* Ni3ZnS4 in R-3m: r2SCAN+rVV10 energy of formation -0.53 eV/atom
* SrMg4O5 in P21/m: r2SCAN energy of formation -2.87 eV/atom
* Sc2Cd2O5 in P-1: r2SCAN energy of formation -2.63 eV/atom
* Ga2Ge3Bi5 in P1: r2SCAN+rVV10 energy of formation 0.05 eV/atom
* NbC8 in P6/mmm: r2SCAN energy of formation 0.33 eV/atom
* WTaAuTe5 in P1: r2SCAN+rVV10 energy of formation -0.13 eV/atom
* ZrO7N2 in P21: r2SCAN+rVV10 energy of formation -1.28 eV/atom
* Al5CuFe4 in P4/m: r2SCAN energy of formation -0.22 eV/atom
* SnYSr2N3 in P21/m: r2SCAN energy of formation -1.01 eV/atom
* Mg4HfN4 in P-3: r2SCAN energy of formation -1.16 eV/atom
* AlCaGe3 in P-3m1: r2SCAN energy of formation -0.37 eV/atom
* TiMnO4 in Pmn21: r2SCAN+U energy of formation -2.56 eV/atom
* ordered NiSb0.5P0.5 in Pbcm: r2SCAN+rVV10 energy of formation -0.32 eV/atom
* FeSrSi2O6 in C2/c: r2SCAN+U energy of formation -2.92 eV/atom
* Zn2Sr3O5 in Ccce: r2SCAN energy of formation -2.42 eV/atom
* Ru2Hg2O7 in Fd-3m: HSE06+D3 energy of formation -0.68 eV/atom
* TcKO3 in Pm-3m: r2SCAN energy of formation -1.80 eV/atom
* AuF in Cmcm: r2SCAN energy of formation -0.68 eV/atom
* Ga2TeF4 in Cmcm: r2SCAN+rVV10 energy of formation -2.19 eV/atom
* BiSnF5 in Pmn21: r2SCAN+rVV10 energy of formation -2.56 eV/atom
* ZnInHfN3 in Pca21: r2SCAN energy of formation -0.78 eV/atom
* ScZn2Ga in Cmc21, no spin: r2SCAN energy of formation -0.43 eV/atom
* GaZnMn6Nb6Si4 in P-62m: r2SCAN energy of formation -0.45 eV/atom
* Ir2Ag2O5 in Cmcm: r2SCAN energy of formation -0.52 eV/atom
* AlAg5S4 in Ama2: r2SCAN+rVV10 energy of formation -0.42 eV/atom
* BaLa2SnTe2 in Pmmn: r2SCAN energy of formation -1.63 eV/atom
* AlMo2B3O9 in P-3c1: HSE06 energy of formation -2.34 eV/atom
* Zn3MnVN4 in Pmn21: r2SCAN energy of formation -0.45 eV/atom
* Ca3As2 in P-3m1: r2SCAN+rVV10 energy of formation -1.36 eV/atom
* V3W5Cu2 in P4/nmm: r2SCAN energy of formation -0.06 eV/atom
* SnBiBa3O4 in P1: r2SCAN energy of formation -2.12 eV/atom
* La2AlCr2N5 in P21/c: r2SCAN energy of formation -1.20 eV/atom